ZrSn3S7Se (R3m) by PBEsol -> hole conductivity effective mass (directional harmonic mean) 0.912 m_0